Calculated properties

| Compound | Space group | Method | Remark | ΔH_f [eV per atom] | experiment |
|---|---|---|---|---|---|
| tetragonal Nb₃Au₂ | I4/mmm, tetragonal | PBEsol | - | -0.19 | - |
| tetragonal MoFe₂Ni₅ | I4/mmm, tetragonal | rev-vdW-DF2 | doubtful: it includes the strain energy of another functional's geometry | 0.03 | - |
| orthorhombic CsAg₂CdF₅ | Immm, orthorhombic | r²SCAN | - | -1.96 | - |
| FrRb2TaTe4 | I-42m | PET-MAD-S 1.6 (machine-learned potential) | - | -0.97 | - |
| tetragonal Be₄ZnTe₅ | I4̄m2, tetragonal | HSE06 | doubtful: it includes the strain energy of another functional's geometry | -0.50 | - |
| CrNi3As2 | Ibam | PBEsol | - | -0.19 | - |
| BaPd2Cd | Pmmn | SevenNet-l3i5 (machine-learned potential) | - | -0.53 | - |
| C10H8I2N2Ni | C2/c | r2SCAN+rVV10 | - | -0.10 | - |
| rhombohedral FeNi₂Au | R3̄m, rhombohedral | PET-OMat-S (machine-learned potential) | - | 0.11 | - |
| trigonal Sn₂Mg₂SSe₃ | P3m1, trigonal | PET-OMAD-S (machine-learned potential) | - | -0.69 | - |
| zinc-blende TaC | - | mBEEF | - | -0.09 | TaC (Fm-3m): formation enthalpy -143.6 kJ/mol (298 K) |
| TaCr2InB4 | Pmmm | HSE06 | - | -0.12 | - |